[MACE-MPA-0 (machine-learned potential)] HgZn4S2Te3 in R3m: bulk elastic modulus = 42 GPa
[r²SCAN] CsNa2YCl6 in R3: bulk elastic modulus = 17 GPa
[PET-OMat-S (machine-learned potential)] Ir₂MgAl intermetallic in P4/mmm, no. 123 (remark: without LO-TO splitting): highest Γ-point phonon frequency = 380 cm⁻¹
[MS2] Zr2SnSSe5 in P3m1 (remark: doubtful: it includes the strain energy of another functional's geometry): enthalpy of formation = -1.14 eV/atom